DFT results

Task: estimate the the study of adsorption in HSE06+D4 (starting from r²SCAN's structures) result for the wurtzite BeSe(11$\bar{2}$0) surface (slab: large).
Answer: E$_{ads}$ of CO (HSE06+D4) -0.72 eV

Task: estimate the r²SCAN result for Co2 Mn1 Nb1 Sb2 (I$\bar{4}$2d, #122).
Answer: B$_0$ 142 GPa